First-principles data

crystal & case & method & remark & binding energy (positive if bound) relative to interstitial H 4.8 Å into the GaN (Fermi level at the CBM of GaN) [eV] \\
\hline
Ga dangling bond (backed by three N) with added H near the interface of SiO2 on the polar faces of GaN & 0.7 Å from the SiO2/Ga-face GaN(0001) interface (interface 1), on the GaN side & HSE06 & one site in one model; a lower structure may be missing; not checked against measurements & 2.84 \\